First-principles data

Task: estimate the DFT-PBEsol result for ZnGe₄S₅ (I4/mmm) (at 6 GPa).
Answer: change in volume -7.351 %